Computed values

compound & symmetry & case & theory & remark & result & lab value \\
\hline
BaNiTe2O8 & R-3 & - & LAK & - & largest local magnetic moment (spin contribution) 1.709 μB & - \\
CaFeSi2O6 & C2/c & spins ferromagnetic & PBEsol+U & - & largest local magnetic moment (spin contribution) 3.735 μB & - \\
Co5Ni2 & I4/mmm & at 2 GPa & PBEsol & doubtful & largest local magnetic moment (spin contribution) 1.643 μB & - \\
Co1 Cu1 Fe1 Ge1 Sn1 & Pmma & up-down-up-down spin configuration & r2SCAN & - & largest local magnetic moment (spin contribution) 2.404 μB & - \\
Dy1 H1 S1 & P$\bar{6}$m2 & - & r2SCAN & - & largest local magnetic moment (spin contribution) 4.862 μB & - \\
Mo2 Se2 Te4 V1 & P3m1 & +2% biaxial strain parallel to (0001) & LDA & - & largest local magnetic moment (spin contribution) 0.663 μB & - \\
Cu2 Ni1 O2 & C2/c & ferromagnetic alignment & HSE06 & - & largest local magnetic moment (spin contribution) 1.643 μB & - \\
Eu2 Se1 Sn1 Te2 & Imm2 & - & r2SCAN & - & largest local magnetic moment (spin contribution) 6.560 μB & - \\
Ca2 O6 Ru1 Sc1 & C2/m, monoclinic & lattice fixed to that of Sr2ScRuO6 & HSE06 & - & largest local magnetic moment (spin contribution) 2.210 μB & - \\
Co1 Pt3 & P4/nmm & - & r²SCAN+rVV10 & doubtful & largest local magnetic moment (spin contribution) 2.056 μB & Co1 Pt3 (L1_2 ordered, Pm-3m): ordered moment = 1.64 μB (for Co, bulk, chemically ordered, polarized neutron scattering) \\
C10H24N2NiO6 & C2 & at 2 GPa & r²SCAN+rVV10 & - & largest local magnetic moment (spin contribution) 1.679 μB & - \\
Sr3LaRuZnO8 & Amm2 & +1.6% biaxial strain in the (100) plane & PBEsol & - & largest local magnetic moment (spin contribution) 1.405 μB; E(ε) − E(0) 4.161 meV atom⁻¹; half-trace of the in-plane stress tensor (compression negative) 3.159 GPa & - \\